Calculated properties

Calculations on ScI3 (space group R-3) (-3% biaxial strain in the (0001) plane) with DD-RSH-CAM yield a calculated smallest direct gap of 3.894 eV. With HSE06, we obtain for Cs2HgGeSe4 (space group #121) (-1.2% uniaxial strain along [110]) a calculated smallest direct gap of 2.575 eV. Calculations on ordered Sn0.75Ge0.25O2 (space group #47) with DD-r²SCANH yield a calculated band gap of 3.90 eV. Calculations on ordered Ga0.25Al0.75P0.75Sb0.25 (space group #8) (-3% uniaxial strain along [010]) with r2SCAN yield an energy relative to the unstrained cell of 8.192 meV/atom and a uniaxial stress, positive in tension of -3.942 GPa.